Computed values

When Zr6PtBi [Pm-3] is calculated with r²SCAN, the bulk modulus is 119 GPa. When La2Ru5B4 [No. 69] is calculated with r²SCAN, the bulk modulus is 179 GPa. We ran r²SCAN+rVV10 on LaAg8Te6 [No. 148] and found that its bulk modulus is 33 GPa. When MnPS3 [C2/m] is calculated with r²SCAN+rVV10, the bulk modulus is 32 GPa. When BaLaAu4 [No. 191] is calculated with r²SCAN, the bulk modulus is 62 GPa. We ran r²SCAN on Y4GeAs2 [No. 122] and found that its bulk modulus is 76 GPa. We ran r²SCAN on CaPdP [No. 187] and found that its bulk modulus is 87 GPa. We ran r²SCAN on ScZr3N [No. 221] and found that its bulk modulus is 128 GPa. When Ca3Al2Si4 [No. 12] is calculated with r²SCAN, the bulk modulus is 60 GPa. When CaFe5As3 [No. 11] is calculated with r²SCAN, the bulk modulus is 104 GPa. When Ta3Mo [No. 51] is calculated with r²SCAN, the bulk modulus is 219 GPa. When La2MgIr3Si4 [P-4m2] is calculated with r²SCAN, the bulk modulus is 143 GPa. We ran r²SCAN on CaLa2Sn [No. 123] and found that its bulk modulus is 39 GPa. We ran r²SCAN on Y2ScHfN4 [P2/m] and found that its bulk modulus is 206 GPa. We ran r²SCAN on Nb3Cu2 [I4/mmm] and found that its bulk modulus is 172 GPa. We ran r²SCAN on HfZrNi4Al2 [P-6m2] and found that its bulk modulus is 165 GPa. When NbVAs [Pnma] is calculated with r²SCAN, the bulk modulus is 202 GPa. We ran r²SCAN on BaLa2Cu6 [No. 191] and found that its bulk modulus is 60 GPa. When C16H28Cl6MnN4 [No. 2] is calculated with r²SCAN+rVV10, the bulk modulus is 21 GPa. When La4MgCo [F-43m] is calculated with r²SCAN, the bulk modulus is 40 GPa. When ScZr2Zn5 [No. 139] is calculated with r²SCAN, the bulk modulus is 101 GPa. When Ba2CuTe2F2 [No. 115] is calculated with r²SCAN+rVV10, the bulk modulus is 49 GPa. When Ti4NbGa3 [No. 139] is calculated with r²SCAN, the bulk modulus is 133 GPa. When TmPtAs [No. 194] is calculated with r²SCAN, the bulk modulus is 128 GPa.